First-principles data

1. Mo(NMe2)4 adsorbed on Si(100)-(2×1), with one Cl on each dimer atom, adsorbed without dissociation, 0.85/nm²: r2SCAN+rVV10 (remark: the gap nearly closes, so it's sensitive to the cell and method) closest-contact distance between adsorbate H and surface Cl atoms not bonded to each other 2.82 angstrom, largest change in molybdenum-nitrogen bond length on adsorption -0.026 angstrom
2. SiHMe3 adsorbed on Si0.5Ge0.5(100)-(2×1), with one Cl on each dimer atom, adsorbed without dissociation, 0.82/nm²: r2SCAN+rVV10 (remark: one random arrangement of the alloy) closest-contact distance between adsorbate H and surface Cl atoms not bonded to each other 2.93 angstrom